First-principles data

At the r2SCAN level, KSmP4O12 (C2/c) shows an effective mass of holes at 2° to the c-axis of 2.6 m_e and an effective mass of holes at 2° to the bc-plane normal of 45 m_e.
At the r2SCAN level, SrYPd10 (Pmmm) shows a smallest palladium–palladium separation d_min of 2.63 angstrom, a distance between the nearest yttrium and palladium atoms of 2.96 angstrom and a distance between the nearest strontium and palladium atoms of 3.13 angstrom.
At the r2SCAN level, NbPtZn (P63/mmc) shows an average Bader volume of Nb of 13.7 Å³, an average Bader volume of Pt of 20.6 Å³ and an average Bader volume of Zn of 11.5 Å³.
At the r2SCAN level, Na₄Be(NH₂)₆ (Fdd2) shows a conduction-band effective mass along a of 0.49 m_e, an electron effective mass along the c axis of 0.49 m_e and an effective mass of electrons along the crystallographic b axis of 0.51 m_e.
According to r²SCAN+rVV10, Y₈P₃Te₄S (R3̄m) has an absorption cross section per unit volume of a small sphere in water from 400 to 700 nm of 15 μm²/μm³ and an absorption cross section per unit volume of a small sphere in water from 700 to 1350 nm of 14 μm²/μm³.
At the r²SCAN+rVV10 level, BaSc2Bi2S (P4/mmm) shows a rigidity modulus of 27.9 GPa, a Young's modulus of elasticity of 70.7 GPa, a Poisson ratio (ν) of 0.27, a crystal density of 6.50 g/cm^3, a bulk modulus of 46.4 GPa and a universal anisotropy index A^U of 1.6.
According to r²SCAN+U, Co₂Cr₃O₁₂ (Pbcn) has a calculated electronic band gap of 1.2 eV.
According to r²SCAN+rVV10, La3Sb2Te (Immm) has a calculated electronic band gap of 0.0 eV.
At the r2SCAN level, Ta₃Si (Pnma) shows a number of 5d electrons per tantalum atom in filled states of 4.1, a normalized first moment of the occupied Ta 5d projected density of states about EF of -2.46 eV, a number of 3p electrons per silicon atom in filled states of 3.0 and a normalized first moment of the occupied Si 3p projected density of states about EF of -3.98 eV.
According to r²SCAN+U, LiMnCrTi₃(PO₄)₆ (R3) has a Js of 0.053 T.
At the r2SCAN level, Zr6MnSe2 (P-62m) shows an absorption cross section per unit volume of a small sphere in water from 400 to 700 nm of 14 μm²/μm³ and an absorption cross section per unit volume of a small sphere in water from 700 to 1350 nm of 4.2 μm²/μm³.
At the r2SCAN level, Co2Zn3Ga7 (C2/c) shows a number of 3d electrons per cobalt atom in filled states of 8.1, a normalized first moment of the occupied Co 3d projected density of states about EF of -2.11 eV, a number of 3d electrons per zinc atom in filled states of 10, a normalized first moment of the occupied Zn 3d projected density of states about EF of -7.76 eV, a number of 4s electrons per gallium atom in filled states of 1.2 and a normalized first moment of the occupied Ga 4s projected density of states about EF of -6.78 eV.
According to r2SCAN, NaLi₂RuH₅ (Immm) has an absolute value of the nuclear quadrupole coupling constant of lithium of 0.072 MHz, a highest pure quadrupole resonance frequency of lithium of 0.036 MHz, a ruthenium electric field gradient (Vzz) of 14.2 ×10²¹ V/m², an EFG asymmetry parameter η at the Ru site of 0.48, an absolute value of the nuclear quadrupole coupling constant of ruthenium of 158 MHz and a highest pure quadrupole resonance frequency of ruthenium of 45.5 MHz.
At the r²SCAN+rVV10 level, C12H12Cl4CuN2 (P-1) shows a total magnetic moment per atom of 0.0 μB/atom.
At the r2SCAN level, Ba₃Ag₂Sn₄ (C2/m) shows an ε2^inter(0.5 eV) of 16, an ε2^inter(0.75 eV) of 19, an ε2^inter(1 eV) of 13, an ε2^inter(1.25 eV) of 13, an ε2^inter(1.5 eV) of 15 and an ε2^inter(2 eV) of 13.
At the HSE06 level, AgCu₆VMo₅O₂₄ (P1) shows a calculated electronic band gap of 2.4 eV.